First-principles data

[r²SCAN] NpKCs2O4 (P2/m): formation energy from the elements = -2.39 eV atom⁻¹
[r2SCAN+rVV10] TiCo2Se3 (P21/m): formation energy from the elements = -0.67 eV atom⁻¹
[r2SCAN+rVV10] C7H6MnN4O2 (P21/c): formation energy from the elements = -0.27 eV atom⁻¹
[r²SCAN] NbInF6 (R-3m): formation energy from the elements = -2.98 eV atom⁻¹